When an interstitial O$_2$ molecule in amorphous In-Ga-Zn oxide (In:Ga:Zn = 5:1:6) (charge 0, as a triplet O2 molecule, with O bonded to In at 2.64 Å, and O bonded to Zn at 2.29 Å, Zn at 2.38 Å) is calculated with r²SCAN (remark: a learned potential made the glass), the O–O bond length is 1.221 angstrom, the highest harmonic wavenumber of the defect with the host atoms frozen is 1438 cm-1 and the average Bader charge of those O atoms is -0.12 e.